Computed values

Σ89 (850)[001] symmetric tilt grain boundary in fcc Al by r²SCAN (remark: this method missed its lab check) => grain-boundary energy, γ_GB 0.632 J m-2, boundary excess volume V_xs per unit area 0.43 Å
Σ5 (310)[001] symmetric tilt grain boundary in bcc Mo by r²SCAN (remark: this method missed its lab check) => grain-boundary energy γ_GB 1.835 J m-2, V_xs/A 0.24 Å